With r2SCAN, we obtain for IrCuGe24Si32P6 in P1 a K$_{0}$ of 86 GPa.

Calculations on antifluorite Rb2Te in Fm-3m with r2SCAN yield a K$_{0}$ of 12 GPa.

With r2SCAN, we obtain for CaCu4P3 in P4/mmm a K$_{0}$ of 111 GPa.

With r2SCAN, we obtain for B2 Ir3 Sc1 in P6/mmm, no. 191 a K$_{0}$ of 273 GPa.

With r2SCAN+rVV10, we obtain for HoMoO4Cl in C2/m a K$_{0}$ of 85 GPa.

Calculations on C2 Zr3 in Fddd, no. 70 with r2SCAN yield a K$_{0}$ of 162 GPa.

Calculations on Ag1 Ba1 F1 S1 in P4/nmm, no. 129 with r2SCAN yield a K$_{0}$ of 58 GPa.

With r2SCAN+rVV10, we obtain for Cu2 Sn1 Te3 in Cc, no. 9 a K$_{0}$ of 54 GPa.

With r2SCAN, we obtain for Bi4 Nb2 O11 in P$\bar{1}$, no. 2 a K$_{0}$ of 78 GPa.

Calculations on Pd13Al2 in C2/m with PBEsol yield a K$_{0}$ of 199 GPa.

With r2SCAN, we obtain for half-Heusler MnNiSb in F-43m a K$_{0}$ of 111 GPa.

With r2SCAN, we obtain for Bi16 O48 Sc15 Ta1 in R3, no. 146 a K$_{0}$ of 89 GPa.

With r2SCAN+rVV10, we obtain for O1 Sc3 Tl1 in Pm$\bar{3}$m, no. 221 a K$_{0}$ of 111 GPa.

Calculations on Ir1 La1 Mg4 in Pmma, no. 51 with r2SCAN yield a K$_{0}$ of 51 GPa.

With r2SCAN, we obtain for Ge1 Mn2 Ru1 in I$\bar{4}$m2, no. 119 a K$_{0}$ of 149 GPa.

With r2SCAN+U, we obtain for Ho8Cr7O28(SO4) in I222 a K$_{0}$ of 138 GPa.